formula; space group; system; theory; remark; mean distance from Mn to its 12 nearest neighbours [Å]
Fe₄Co₂MnNi; Pmmm; 1 + 1 superlattice; DFT-PBEsol; doubtful; 2.461